With HSE06, we obtain for a film, in (100) orientation, of WCo₂Ni (~9 Å thick ({110} of the parent tetragonal lattice), outermost Co replaced by Fe) an average DOS within approximately ±0.2 eV of the Fermi level of 0.297 states/eV per atom, a spin polarization around the Fermi energy of -22.03 % and a maximum atom-resolved spin moment of 3.091 μB. With r²SCAN+D3(BJ), we obtain for the (100) surface of TiVO4 (space group I41md) (9.7 Å film) an average DOS within approximately ±0.2 eV of the Fermi level of 0.167 states/eV per atom, a spin polarization around the Fermi energy of 99.70 % and a maximum atom-resolved spin moment of 1.458 μB. Calculations on CaIrSn₃ (100) (space group I4mm) (7.1 Å slab) with HSE06 (remark: doubtful: the cells may differ in a second way, such as a distortion that only some of them made, so their differences needn't come from the stated change) yield an average DOS within approximately ±0.2 eV of the Fermi level of 0.382 states/eV per atom. Calculations on Sr₄Mg₅La (110) (space group P4/mmm) (11.5 Å slab) with r²SCAN yield an average DOS within approximately ±0.2 eV of the Fermi level of 1.051 states/eV per atom. With vdW-DF-cx, we obtain for Sc₃RhAl₃Si₂ (10-10) (space group P-62m) (11.4 Å slab) an average DOS within approximately ±0.2 eV of the Fermi level of 0.440 states/eV per atom. With PBEsol, we obtain for niobium dioxide (space group P-1) an average DOS within approximately ±0.2 eV of the Fermi level of 0.262 states/eV per atom. Calculations on Fe₇Ir (space group I4/mmm) with HSE06 yield an average DOS within approximately ±0.2 eV of the Fermi level of 0.387 states/eV per atom, a spin polarization around the Fermi energy of -36.43 % and a maximum atom-resolved spin moment of 3.161 μB. With r²SCAN, we obtain for CeIr₂Sn₂ (100) (space group P4/nmm) (4.4 Å slab) an average DOS within approximately ±0.2 eV of the Fermi level of 1.605 states/eV per atom and a maximum atom-resolved spin moment of 0.050 μB. Calculations on RhPd (11-20) (space group P3m1) (8.1 Å slab) with optB88-vdW yield an average DOS within approximately ±0.2 eV of the Fermi level of 1.704 states/eV per atom. With r²SCAN+SOC, we obtain for CuAuSn (110) (space group F-43m) (10.7 Å slab) (remark: doubtful) an average DOS within approximately ±0.2 eV of the Fermi level of 0.389 states/eV per atom. With N12, we obtain for YZrBi (100) (space group P4/nmm) (10.8 Å slab) an average DOS within approximately ±0.2 eV of the Fermi level of 1.068 states/eV per atom. With PBEsol, we obtain for Ga2AsSb (space group P21) an average DOS within approximately ±0.2 eV of the Fermi level of 0.384 states/eV per atom.